Computed values

Mg4V2O9 (P-3c1) was studied in PBE+U, where its ΔEf equals -2.77 eV per atom.
Within r2SCAN+D3(BJ), rhombohedral Al2SeTe (R3m) (remark: doubtful: it includes the strain energy of another functional's geometry) is found to have a ΔEf of -0.58 eV per atom.